Calculated properties

dried non-crystalline SiO2 with strained, surface-exposed Si and free OH at an areal density of 1.4 nm⁻², surface Si atom (bonded to 3 O, and to O of the adsorbate; 3.0 Å below the adsorbate-free surface's top heavy atom) beside reacted butanal (inserted into a surface Si-O bond), θ = 0.69 nm⁻²
functional: r²SCAN+rVV10
remark: one small patch, and a learned potential made the glass; the surface is metastable, as it has a lower form; other products may be lower
shortest Si–O bond length: 1.62 Å
largest bond length d(Si–O): 1.63 Å
substrate–adsorbate bond distance d(Si–O): 1.63 Å